DFT results

Compound & Space group & System & Theory & d$_{max}$ from Bi to its first coordination shell [angstrom] & out-of-plane strain ε$_⊥$ for the (010) orientation [%] \\
\hline
bismuth selenide & Pnma, #62 & -1.5% biaxial strain in the (010) plane & PBE+D3(BJ) & 3.361 & 1.138 \\